Calculated properties

r²SCAN gives tetragonal AlAg2Y3 (space group P4/mmm) an elastic constant (C11) of 102 GPa, an elastic constant (C12) of 51.2 GPa, an elastic constant (C13) of 55.8 GPa, an elastic constant (C33) of 103 GPa, an elastic constant (C44) of 41.4 GPa and an elastic constant (C66) of 45.0 GPa.